[r2SCAN0] alpha-boron trioxide (space group P3_121): magnetic moment = 0.00 μB/atom
[HSE06 hybrid DFT] ordered Cs0.5Rb0.5Au (space group R-3m): calculated energy gap = 2.54 eV
[r2SCAN meta-GGA] orthorhombic dicalcium silicide(001) slab (space group Pnma): ionization energy = 2.67 eV
[DFT (PBEsol)] Pd2CoCa2Si (space group C2/m): magnetic moment = 0.00 μB/atom
[r2SCAN+rVV10] Au3SeF (space group P6_3/mmc): crystallographic density Dx = 11.73 g/cm^3, E_hull (compound itself excluded from the hull) = 281 meV/atom, atomisation energy per atom = 3.21 eV per atom, density of states at the Fermi energy = 0.18 per eV per atom
[r2SCAN+rVV10] RhCoSbAs3 (space group P2_1/c), no spin: crystallographic density Dx = 8.04 g/cm^3, atomisation energy per atom = 4.17 eV per atom
[r2SCAN+rVV10] BiGeS4 (space group P2_12_12): magnetic moment = 0.00 μB/atom
[r2SCAN meta-GGA] Mo3Cu2TeS4 (space group P6/mmm) (remark: the magnetic order is undecided): magnetic moment = 0.15 μB/atom
[r2SCAN meta-GGA] Rh3ScO6 (space group P2/c), no spin: calculated energy gap = 0.98 eV
[r2SCAN+rVV10] Ta2O5(CO2) (space group P1): mean atomic volume = 13.6 Å^3/atom
[r2SCAN meta-GGA] YCrMoN4 (space group P-1): mean atomic volume = 13.8 Å^3/atom
[r2SCAN meta-GGA] Hf2C (space group R-3m): mean atomic volume = 16.3 Å^3/atom